Calculated properties

## dissociation of gaseous GaH(OH₂) into GaH and H₂O
PBE0-D3(BJ)//ωB97X-D3(BJ) results
remark: not checked against measurements
BDE(0 K): 0.27 eV

## gas-phase dissociation In(CH2Ph)Cl2 → In(CH2Ph)Cl + Cl
ωB97M-V//ωB97X-D3(BJ) results
remark: not checked against measurements
BDE(0 K): 3.82 eV

## Br atom loss from gaseous FeBr₂(CO)₄ to form FeBr(CO)₄
PBE0-D3(BJ)//ωB97X-D3(BJ) results
remark: not checked against measurements; the double hybrid and the other functionals disagree
BDE(0 K): 1.99 eV

## the gas-phase dissociation AsS → As + S
CCSD(T)//ωB97X-D3(BJ) results
remark: not checked against measurements
BDE(0 K): 3.82 eV

## dissociation of gaseous AlCl(NH₂) into AlCl and NH₂
CCSD(T)//ωB97X-D3(BJ) results
remark: not checked against measurements
BDE(0 K): 2.46 eV

## gas-phase dissociation TeHMe → TeH + CH3
r2SCAN-D4//ωB97X-D3(BJ) results
remark: not checked against measurements
BDE(0 K): 2.03 eV

## the gas-phase dissociation P(OMe)3 → P(OMe)2 + OCH3
r2SCAN-D4//ωB97X-D3(BJ) results
remark: not checked against measurements
BDE(0 K): 3.66 eV

## dissociation of gaseous C₂F₅CN into C₂F₅ and CN, parent molecule: pentafluoropropionitrile
PBE0-D3(BJ)//ωB97X-D3(BJ) results
remark: not checked against measurements
BDE(0 K): 4.74 eV